compound; symmetry; case; theory; remark; result
the gas-phase dissociation VPhCl3⁻ → VPhCl2 + Cl⁻; -; -; ωB97M-V//ωB97X-D3(BJ); not checked against measurements; ΔE_diss(0 K) 3.32 eV
reaction Ni(iPr-dad)2* → Ni(iPr-dad)* + iPr-dad* on Ni/Si-terminated NiSi(111) precovered with 3.9 CH3 per nm²; -; 1.54 nm² cell, iPr-dad: 1,4-diisopropyl-1,4-diazabutadiene; r²SCAN+rVV10//rev-vdW-DF2; "the same calculation in rev-vdW-DF2 missed its lab check on clean surfaces' barriers; the clean surface's value is doubtful; DFT didn't follow the whole path; it binds differently on the clean surface"; transition-state destabilization relative to the clean surface, both energies referenced to the gas (positive = less stable) 2.35 eV
gaseous CoCp(py)⁻; -; anion of: (cyclopentadienyl)(pyridine)cobalt; ωB97M-V//ωB97X-D3(BJ); spin-contaminated; spin degeneracy of the electronic ground state 2
monoclinic ZrO2; -; Al substitutional on Zr next to a La substitutional on Zr (AlZr–LaZr), charge -1, spin 1/2, about C1 symmetry, nucleus: La with 7 O at 2.24 to 2.52 Å, part of the defect, 2.5 Å from the atom with the most spin; HSE06; this charge is never the stable one; "N↑ − N↓ in the atom's Voronoi cell 0.013 electrons; s-projected spin magnetization within the atom's PAW sphere 0.002 electrons; p-orbital spin population in the atom's PAW sphere 0.007 electrons; d contribution to the site's PAW-sphere spin magnetisation 0.002 electrons; f-orbital spin population in the atom's PAW sphere 0.002 electrons"
thermal ALD of TiSi2 on Si/Ti-terminated C54-TiSi2(131) (axes a < b < c) from Ti(N(CH3)2)3Cp, then SiCl4, then H2; -; doses: 10 Pa for 2 s then 100 Pa for 10 s then 100 Pa for 10 s, with 5 s purges; a mean-field microkinetic model on optB88-vdW//rev-vdW-DF2 (worse than guessing on published processes); "this model missed its lab check; the precursor already loosens a ligand as it lands; the model has no sink for the precursor's carbon, so any that stays limits growth; saturation is unsure, as dense layers rebuild the surface; no growth of TiSi2, with solid TiN favoured; that may be false, as this functional puts deposition too far uphill"; "net per-cycle Si growth at 300 °C 0.11 atoms/nm²; net per-cycle Ti growth at 300 °C 0.057 atoms/nm²"
Ga2O3 (amorphous); -; "Ga atom (with a share of the trapped electrons; neighbours O at 1.89, 2.03, 2.04 and 2.10 Å; nearest metal Ga at 2.42 Å; 3.63 Å from the defect) at an O vacancy holding one H (charge -1; as H on metal; the missing O was bonded to 3 Ga; nearest metals Ga at 1.9 Å, Ga at 2.0 Å, Ga at 2.2 Å, Ga at 3.0 Å and Ga at 3.2 Å)"; LAK on r²SCAN geometries; "such values missed their lab check; a learned potential made the glass; metals trap two of the electrons"; "⁷¹Ga quadrupole coupling constant (C_Q) -37.1 MHz; EFG tensor asymmetry 0.65"
B on Ni's site in amorphous Ni50Zr50; -; mean over sites; RPBE on r²SCAN geometries; "not checked against measurements; a learned potential made the glass; only 2 sites gave a value; sites were chosen for an easy hop of the host's atom"; "attractive interaction energy with a neighbouring Ni vacancy (negative if repulsive) 0.11 eV; jump barrier into an adjacent nickel vacancy 1.04 eV"
α-cristobalite SiO2(101) with 4.9 single silanols per nm²; -; band of the bend of OH bonded to Zn (one mode per cell) at the reacting site before the step Zn-O-H* + Hf(NMe2)4 → Zn-O-Hf(NMe2)3* + HNMe2 (earlier: ZnMe2 binds at O-H and loses Me as CH4, then H2O replaces the grafted group's Me with OH, releasing CH4), 1.6 nm² cell; r²SCAN+rVV10; not checked against measurements; IR intensity per cell with the field normal to the surface 22 km/mol
chlorinated monoclinic HfO2(-111) with 2.3 terminal and 6.9 bridging Cl per nm²; -; recoil ejection of O from the surface, O bonded to 3 Hf atoms of the slab and 2.20 Å lower than the highest atom, initial velocity along the outward normal, 1.31 nm² supercell, T = 0 K; r²SCAN+rVV10 on r²SCAN geometries; not checked against measurements; unrelaxed removal energy of neutral O (all atoms fixed) 9.35 eV
MoO2* → MoO* + O* step on Mo3Si(110) with Si termination and 11.8 O per nm² preadsorbed; -; in-plane cell area 1.35 nm²; RPBE//rev-vdW-DF2; "the layer has a lower arrangement that the search missed; the surface itself rearranges; the layer rearranges into a higher form than its reference, and a lower one may exist"; transition-state destabilization relative to the clean surface, both energies referenced to the gas (positive = less stable) 1.15 eV
Al(CH3)3 + NiCl2 → Al(CH3)3Cl + NiCl reaction with all species adsorbed on Al-terminated NiAl(100); -; -; harmonic transition-state theory on rev-vdW-DF2; "this method missed its lab check on barriers; only an estimate, as no saddle converged; further bonds break past the saddle"; "200 °C forward rate constant per site at unit coverages, log10(k/s⁻¹) 10.9; 300 °C forward rate constant per site at unit coverages, log10(k/s⁻¹) 11.3; 400 °C forward rate constant per site at unit coverages, log10(k/s⁻¹) 11.6"
iridium oxide IrO2; P42/mnm; vacancy-assisted Au migration, substitutional on the Ir site, paired with V_Ir; optB86b-vdW on r²SCAN geometries; "not checked against measurements; a structure wasn't relaxed in its final electronic state; activation energies built on it missed their lab check"; "migration energy in the (001) plane 4.26 eV; upper bound on the barrier to 3D long-range migration, Em 4.51 eV; energy of the highest solute–vacancy exchange transition state above the lowest-energy solute–vacancy pair 3.45 eV"
gaseous Ca(OH)2; -; name: dihydroxocalcium; binary-encounter-Bethe (BEB) theory on G0W0 levels//ωB97X-D3(BJ); not checked against measurements; "total EI cross section (10 eV) 0.00414 Å²; total EI cross section (12 eV) 0.680 Å²; total EI cross section (15 eV) 1.77 Å²; total EI cross section (20 eV) 3.51 Å²; total EI cross section (30 eV) 5.66 Å²; total EI cross section (50 eV) 7.46 Å²"
4H-SiC; P63mc; Mg on Si's site next to vanadium (V, which isn't a vacancy) on Si's site, 4H polytype, charge -2, spin 1/2, on the quasi-cubic site of Si and the quasi-cubic site of Si, about C1 symmetry, nucleus: Si with 4 C at 1.82 to 1.90 Å, 3.05 Å from the atom with the most spin; HSE06; the isotropic part lacks core polarization; "²⁹Si Fermi contact term -28.6 MHz; anisotropic part b of the silicon-29 hyperfine interaction (where A∥ = a + 2b) -1.37 MHz"
hydroxylated α-Al2O3(0001), with 15.3 bridging OH per nm²; -; "Cl atom (bonded to Nb; accepting an H bond from O; one of 5 alike) of intact adsorbed NbCl5, coverage 0.73 per nm²"; HSE06 ΔSCF on r²SCAN+rVV10 geometries; "its lab check passed, but had no case like this; a bond of the surface opens"; Cl 2p3/2 binding energy (referenced to the vacuum level of the adsorbate-free surface, calibrated to one measured line) 203.14 eV
CO on Se's site in free-standing monolayer 1T-PtSe2; -; -; rev-vdW-DF2; "depends on the cell's size; a lower bound, as the guest's own compounds aren't counted; not checked against measurements"; "neutral formation energy, Pt-rich, with C from graphite and O from O2 gas -0.20 eV; neutral formation energy, Se-rich, with C from graphite and O from O2 gas 0.24 eV"